Simulation summary

Within r2SCAN meta-GGA, FeGaLiTi (space group No. 216) is found to have a calculated electronic band gap of 0.00 eV.
sodium nickel phosphate (space group No. 43) was studied in HSE06 hybrid DFT, where its magnetization M equals 0.00 Bohr magnetons per atom.